YScAlN3 [P3m1] / GGA-PBEsol / length of lattice vector a 3.180 angstrom / c-axis length 7.704 angstrom / density 4.992 g/cm3 / mean nearest-neighbour distance 2.210 angstrom / minimum first-shell distance around N 2.142 angstrom / maximum first-shell N–neighbour separation r_max 2.341 angstrom
Zr4N2SbS [P-6m2] / HSE / formation energy from the elements -1.50 eV per atom
NiCu5 [C2/m] / r²SCAN+rVV10 / mean atomic volume 11.1 Å3/atom
SrZnCu2As2 [P-3m1] / r²SCAN / formation energy from the elements -0.49 eV per atom
Na2CuSnCl6 [R3] / r²SCAN (remark: without LO-TO splitting) / highest-frequency Γ mode without LO–TO splitting 228 1/cm
ScTlGeBr6 [P312] / LDA / formation energy from the elements -1.42 eV per atom
Y4VP2Se [P2/m] / r²SCAN / magnetic moment 0.51 μ_B/atom
Ti2NiPt [P4mm] / PET-OMat-S (machine-learned potential) / K_0 143 GPa
rutile (TiO2) / MACE-MPA-0 (machine-learned potential) / lowest ω_opt(Γ) (< 0 if imaginary) -111.3 1/cm
ZrSn2S3Se3 [P3m1], (0001) plane strained biaxially by -1% / LDA / calculated smallest valence-to-conduction band gap at the same k-point 0.639 eV
W4V2CN5 [P3m1] / GGA-PBEsol / mean atomic volume 9.5 Å3/atom
TiRh2Pd [P4/mmm] / r²SCAN-L / formation energy from the elements -0.57 eV per atom